DFT results

Task: estimate the RPBE result for a 2D slab of HfSSe (remark: doubtful).
Answer: CBM depth below vacuum 4.80 eV

Q: What does HSE06@PBE give for a 2D slab of ordered GaSe₀.₅S₀.₅ (remark: doubtful)?
A: The CBM depth below vacuum is 3.50 eV.

Task: estimate the DFT-PBEsol result for a 2D slab of ordered SiAs₀.₅P₀.₅ (-1% in-plane biaxial strain).
Answer: CBM depth below vacuum 3.89 eV

Q: What does DFT-PBE give for a 2D slab of BiSbTe₃?
A: The CBM depth below vacuum is 4.45 eV.